{"formula": "amorphous In-Ga-Zn oxide (In:Ga:Zn = 5:1:3)", "case": "O atom (bonded to 1 In and 3 Zn at 2.01 to 2.10 Å), defect-free, quenched sample 6", "xc": "r²SCAN", "remark": "such values missed their lab check; a learned potential made the glass", "¹⁷O quadrupole coupling C_Q (eQV_zz/h) [MHz]": 3.79, "quadrupole asymmetry parameter η": 0.65}
{"formula": "amorphous In-Ga-Zn oxide (In:Ga:Zn = 10:1:1)", "case": "O atom (bonded to 3 In; 2.74 Å from the defect) at an O vacancy holding one H (charge -1; as H on metal; the missing O was bonded to 4 In; nearest metals In at 2.0 Å, In at 2.0 Å, In at 2.5 Å, In at 2.5 Å and Zn at 3.4 Å)", "xc": "r²SCAN", "remark": "such values missed their lab check; a learned potential made the glass; it may ionize in a larger cell; metals trap two of the electrons, and in HSE06 such forms are almost never as stable as charge +1", "¹⁷O quadrupole coupling C_Q (eQV_zz/h) [MHz]": 4.89, "quadrupole asymmetry parameter η": 0.67}
{"formula": "Ga2O3 in the amorphous phase", "case": "O atom (bonded to 2 Ga; 3.13 Å from the defect) at an O vacancy holding one H (charge -1; as H on metal; the missing O was bonded to 3 Ga; nearest metals Ga at 1.5 Å, Ga at 1.8 Å, Ga at 2.2 Å, Ga at 3.3 Å and Ga at 3.4 Å)", "xc": "HSE06 on r²SCAN geometries", "remark": "such values missed their lab check; a learned potential made the glass; metals trap two of the electrons", "¹⁷O quadrupole coupling C_Q (eQV_zz/h) [MHz]": 5.76}
{"formula": "a-InGaO (In:Ga = 3:1)", "case": "O atom (bonded to 4 In; 3.86 Å from the defect) at interstitial H (charge -1; as a hydroxyl; nearest metals In at 2.5 Å, In at 2.5 Å, In at 2.6 Å, In at 2.8 Å and In at 3.2 Å)", "xc": "HSE06 on r²SCAN geometries", "remark": "such values missed their lab check; a learned potential made the glass; metals trap two of the electrons, and in HSE06 such forms are almost never as stable as charge +1; includes a lasting rearrangement of the glass", "¹⁷O quadrupole coupling C_Q (eQV_zz/h) [MHz]": 1.44}